First-principles data

- monoclinic YSeO3F(001) slab (P21/c, no. 14), thickness t = 3.5 Å: r2SCAN meta-GGA γ_surf 0.42 J m-2
- orthorhombic Rb2GeClBr3(100) slab (Immm, no. 71), thickness t = 12.9 Å: PET-OMat-S (machine-learned potential) γ_surf 0.11 J m-2
- rhombohedral Sc4Pt2AgZn(11-20) slab (R-3m, no. 166), thickness t = 9.3 Å: AM05 (remark: doubtful: it includes the strain energy of another functional's geometry) γ_surf 1.45 J m-2
- tetragonal RbKCaH4(100) slab (I4mm, no. 107), thickness t = 4.4 Å: HSE06 hybrid DFT γ_surf 0.25 J m-2
- orthorhombic Pb2SnS3(100) slab (Immm, no. 71), thickness t = 6.2 Å: DFT (PBEsol) γ_surf 0.58 J m-2
- Ta3Nb8 (C2/m), (001) surface, 12.4 Å film: r2SCAN meta-GGA γ_surf 2.66 J m-2
- monoclinic RhPt2Pd8(001) slab (C2/m, no. 12), thickness t = 17.7 Å: SOGGA (remark: doubtful: it includes the strain energy of another functional's geometry) γ_surf 2.35 J m-2
- B19 WIr(001) slab, thickness t = 19.2 Å: PET-OMat-S (machine-learned potential) γ_surf 2.46 J m-2
- hexagonal BaPd2Ge(11-20) slab (P63/mmc, no. 194), thickness t = 6.6 Å: BLYP (remark: doubtful: it includes the strain energy of another functional's geometry) γ_surf 0.51 J m-2
- monoclinic copper diphosphide(001) slab (P21/c, no. 14), thickness t = 3.4 Å: DFT (PBEsol) γ_surf 1.05 J m-2
- trigonal HfTiAsP(11-20) slab (P-3m1, no. 164), thickness t = 7.2 Å: PET-MAD-S 1.6 (machine-learned potential) γ_surf 1.76 J m-2
- Cs2MoO2S2 (C2/c), (001) surface, 8.7 Å film: DFT (PBEsol) γ_surf 0.12 J m-2